Computed values

Compound & System & Theory & Deformation energy of the surface [eV] & Deformation energy of the adsorbate [eV] & Interaction energy of the deformed adsorbate and surface [eV] & Nonlocal dispersion term of the adsorption energy [eV] & Zero-point energy change on adsorption [eV] & Highest harmonic wavenumber of the adsorbate [cm-1] \\
\hline
PH₃* on rutile GeO₂(110) fluorinated with 5.6 on-top and 5.6 bridging F per nm² & coverage 0.93 per nm², intact & r2SCAN+rVV10 & 0.01 & 0.01 & -0.27 & -0.13 & 0.03 & 2435 \\